Y6RhO12 (R-3)
functional: r2SCAN
net magnetization: 0.0 μ_B/atom

tetragonal YMn₉Si₄ (I4/mcm, no. 140)
functional: r2SCAN
net magnetization: 0.0 μ_B/atom

Cs2PuSe3 (C2/c)
functional: r²SCAN+rVV10
net magnetization: 0.7 μ_B/atom

Ag7CoF12 (P-1)
functional: r²SCAN+U
net magnetization: 0.1 μ_B/atom

monoclinic VRh₂Pt₈ (C2/m, no. 12)
functional: r2SCAN
net magnetization: 0.1 μ_B/atom

tetragonal Ag₂GaGeS₄ (I4̄, no. 82)
functional: r2SCAN
net magnetization: 0.1 μ_B/atom

Sr7CaCoFe7O24 (R3m)
functional: r²SCAN+U
net magnetization: 0.7 μ_B/atom

orthorhombic Ce₄C₂Br₅ (Immm, no. 71)
functional: r²SCAN+rVV10
net magnetization: 0.4 μ_B/atom

Mn12Ge4N3 (P4/m)
functional: r2SCAN
net magnetization: 0.0 μ_B/atom

TlCeCr2O8 (C2/m)
functional: r²SCAN+U
net magnetization: 0.1 μ_B/atom

monoclinic Ba₃Np₂PuO₉ (C2/m, no. 12)
functional: r2SCAN
net magnetization: 0.0 μ_B/atom

hexagonal Sc₆NiBi₂ (P6̄2m, no. 189)
functional: r2SCAN
net magnetization: 0.5 μ_B/atom

orthorhombic W₂Co₅Rh (Amm2, no. 38)
functional: r2SCAN
net magnetization: 0.0 μ_B/atom

Ba2AcNpO6 (P21/c)
functional: r²SCAN+U
net magnetization: 0.0 μ_B/atom

monoclinic (NO₂)RhF₆ (P2/m, no. 10)
functional: r²SCAN+rVV10
net magnetization: 0.0 μ_B/atom

cubic Ce₃Cu₃Sb₄ (I4̄3d, no. 220)
functional: r2SCAN
net magnetization: 0.0 μ_B/atom

rhombohedral TlMg(SO₄)₂ (R3̄, no. 148)
functional: r2SCAN
net magnetization: 0.0 μ_B/atom

monoclinic Ni₂P₅O₁₅ (P2/c, no. 13)
functional: r²SCAN+U
net magnetization: 0.2 μ_B/atom

Y2Co3NiAs4 (P-4m2)
functional: r2SCAN
net magnetization: 0.0 μ_B/atom

Sc6Cu2Al (Immm)
functional: r2SCAN
net magnetization: 0.1 μ_B/atom

triclinic NiNb₃(PO₄)₆ (P1, no. 1)
functional: r²SCAN+U
net magnetization: 0.0 μ_B/atom

orthorhombic CrRhAs₂ (Pmn2₁, no. 31)
functional: r2SCAN
net magnetization: 0.6 μ_B/atom

tetragonal Mo₂Pt₉Zn (P4/mmm, no. 123)
functional: r2SCAN
net magnetization: 0.2 μ_B/atom

cubic GdCu₄In (F4̄3m, no. 216)
functional: r2SCAN
net magnetization: 0.0 μ_B/atom